Calculated properties

Li<sub>2</sub>CrN<sub>2</sub> (Ibam, #72) by r2SCAN => ΔH<sub>f</sub> -0.7 eV per atom
LaAuGa (P-62m, #189), spin-paired calculation by r2SCAN => ΔH<sub>f</sub> -0.8 eV per atom
CsCl-type MgAu by PBE => ΔH<sub>f</sub> -0.6 eV per atom
BiInS<sub>3</sub> (Pnma, #62) by PBE => ΔH<sub>f</sub> -0.5 eV per atom
lead(II) fluoride (Fm-3m, #225) by r2SCAN+rVV10 => ΔH<sub>f</sub> -2.6 eV per atom; vs experimental value: formation enthalpy -675.99 kJ/mol (β, 298.15 K)
silver mercury iodide (I-4, #82) by r2SCAN => ΔH<sub>f</sub> -0.3 eV per atom
KFeSn3O8 (Cm) by r2SCAN+U => ΔH<sub>f</sub> -1.9 eV per atom
MgCo2 (Fd-3m) by PBE => ΔH<sub>f</sub> 0.0 eV per atom
FeCo5Pt2 (P4/mmm) by r2SCAN => ΔH<sub>f</sub> -0.1 eV per atom
Sc<sub>4</sub>Rh<sub>7</sub>Ge<sub>6</sub> (Im-3m, #229) by r2SCAN => ΔH<sub>f</sub> -1.0 eV per atom
RbMn2ScS4 (Cmme) by r2SCAN+rVV10 => ΔH<sub>f</sub> -1.3 eV per atom
manganese monofluoride (Pnma, #62) by PBE => ΔH<sub>f</sub> -1.3 eV per atom
Mn<sub>3</sub>Fe<sub>2</sub>O<sub>8</sub> (C2/m, #12) by r2SCAN+U => ΔH<sub>f</sub> -1.8 eV per atom
EuMg2F6 (Fm-3m) by r2SCAN => ΔH<sub>f</sub> -3.9 eV per atom
NaLiTe (P6<sub>3</sub>/mmc, #194) by PBE => ΔH<sub>f</sub> -1.0 eV per atom
CuNiO<sub>2</sub> (I4<sub>1</sub>/amd, #141) by r2SCAN+U => ΔH<sub>f</sub> -0.9 eV per atom
Mn<sub>3</sub>Fe<sub>3</sub>Al<sub>2</sub>C (R3m, #160) by r2SCAN => ΔH<sub>f</sub> -0.1 eV per atom
NiAlSi (F-43m, #216), spin-paired calculation by r2SCAN => ΔH<sub>f</sub> -0.5 eV per atom
CsCuThTe<sub>3</sub> (Cmcm, #63) by r2SCAN+rVV10 => ΔH<sub>f</sub> -1.2 eV per atom
ZrGa<sub>3</sub> (P6<sub>3</sub>/mmc, #194) by r2SCAN => ΔH<sub>f</sub> -0.4 eV per atom
FeOCl-type zirconium nitride iodide by r2SCANh => ΔH<sub>f</sub> -1.7 eV per atom
GdFeSi (P4/nmm, #129) by r2SCAN+rVV10 => ΔH<sub>f</sub> -0.5 eV per atom
CaCd2P2 (P-3m1) by PBEsol => ΔH<sub>f</sub> -0.6 eV per atom
BaBiNiRuO6 (R3) by r2SCAN => ΔH<sub>f</sub> -1.6 eV per atom